Simulation summary

Compound; Symmetry; Case; Theory; Result
NaLi5Sn2; R3m, rhombohedral; -; r²SCAN; calculated E_gap 0.00 eV
SbOBr; Pmn21, orthorhombic; -; r²SCAN+D4; ω_max(Γ) without LO-TO splitting 573 cm^-1
KInTe2; I4/mcm, tetragonal; -; HSE; calculated E_g (direct) 1.99 eV
Nb6GaTe; Pm-3, cubic; -; GGA-PBEsol; volume per atom 17.3 A^3/atom
YRu; Pm-3m; -; isotropic Eliashberg theory in PBEsol; isotropic Migdal–Eliashberg critical temperature 0.0 K
La3SbO7; Cmcm, orthorhombic; -; DD-r²SCANH with spin-orbit coupling; calculated E_gap 5.64 eV
TlClO3; R3m, rhombohedral; -; at 0 K, r²SCAN; "largest clamped electro-optic coefficient 10.29 pm/V; maximum clamped electro-optic figure of merit n³r 59.9 pm/V; maximum clamped n³r/ε (ε along the applied field) 3.70 pm/V"
K4CaZnTe4; I222, orthorhombic; -; r²SCAN; "density ρ 3.29 g/cm^3; E_compound − E_competing phases 49 meV per atom; cohesion energy 2.84 eV per atom"
LiSc2RuC4; Immm, orthorhombic; -; r²SCAN; "density ρ 4.57 g/cm^3; cohesion energy 6.08 eV per atom; DOS at E_F 0.46 per eV per atom"
SrMg2Al2; I4/mmm, tetragonal; -; r²SCAN; net spin moment 0.00 μB per atom
NaBiO3; Fd-3m, cubic; -; r²SCAN; formation enthalpy -1.21 eV per atom
Cs2Na2ZrTe4; C222, orthorhombic; -; HSE; calculated E_gap 2.51 eV
ZrRhCu2; I4/mmm, tetragonal; -; r²SCAN; volume per atom 14.4 A^3/atom
Li2CrO3; C2/c, monoclinic; -; r²SCAN+U; volume per atom 9.9 A^3/atom
YTiGe; P4/nmm, tetragonal; -; a learned potential, Reuss's bound at 300 K, on a structure that the potential relaxed and DFT didn't; Reuss-averaged bulk modulus B_R at 300 K (ML potential) 93.2 GPa
Nb2BS MAX phase; -; -; r²SCAN+rVV10; "signed spin polarisation of the current (majority +, minority −) 0.0 %; RMS Fermi velocity v_F,rms 6.66 10⁵ m/s; lowest plasma frequency ω_p along any direction 4.56 eV; resistivity–mean free path product 13.1 10⁻¹⁶ Ω m²; best-axis ρλ product 11.7 10⁻¹⁶ Ω m²; worst-axis ρλ product 16.9 10⁻¹⁶ Ω m²"
PbIn2S4; Pnma, orthorhombic; -; G0W0 with spin-orbit coupling; calculated E_gap 2.15 eV
LiIrGa; P63/mmc; -; r²SCAN; "shear modulus G 75 GPa; Young's modulus (Y) 194 GPa"
Na6CdTe4; P63mc, hexagonal; -; r²SCAN+rVV10; formation enthalpy -1.00 eV per atom
KTlC4; P-3m1; -; r²SCAN+rVV10; net spin moment 0.00 μB per atom
Li5H3; P-3m1, trigonal; -; rev-vdW-DF2; formation enthalpy -0.30 eV per atom
KH4ClF4; C2, monoclinic; gap: G0W0, wavelength: 157, thickness: 500; an independent-particle absorption spectrum (r²SCAN+rVV10, shifted to G0W0's gap); "calculated optical absorption edge minus bandgap 0.02 eV; refractive index at a wavelength of 157 nm 1.48; double refraction for 157 nm light 0.105"
Tl2HgS2; C2/m, monoclinic; -; r²SCAN; formation enthalpy -0.32 eV per atom
In2IBr; Pmmn, orthorhombic; -; r²SCAN+rVV10, averaged at 300 K; average effective mass of holes 0.27 m_0